Calculations on the (v_C–v_C) defect complex in 4H-SiC (4H polytype, charge +1, spin 1/2, on the hexagonal site of C and the quasi-cubic site of C, about Cs symmetry, nucleus: C with 4 Si at 1.86 to 1.90 Å, 1.86 Å from the atom with the most spin, mean of 2 alike) with PBEsol on HSE06 geometries yield a ¹³C Fermi contact term a of 21.8 MHz, a b(¹³C) (where A∥ = a + 2b) of 5.35 MHz and a spin-up minus spin-down electron count in the atom's Voronoi cell of 0.055 electrons.